r²SCAN on r²SCAN+rVV10 geometries predicts that a surface Ru atom (bonded to 9 Ru, and to Cl of the adsorbate; level with the adsorbate-free surface's top heavy atom; one of 6 alike) beside reacted GaCl3 (split into ClGa (on Ru) and 2 × Cl (on Ru)) on clean Ru(0001) (at a coverage of 0.99/nm²) (remark: other products may be lower) has a Bader charge of Ru (ground state) of 0.08 e, a Bader charge of Ru (with the core hole, counting its charge) of -0.20 e and a range of the initial-state Ru 3d5/2 shifts over the like atoms (highest less lowest) of 0.06 eV.